Computed values

4H-Ge, under an applied pressure of 8 GPa | Tersoff (force field) | enthalpy relative to the diamond phase 0.000 meV/atom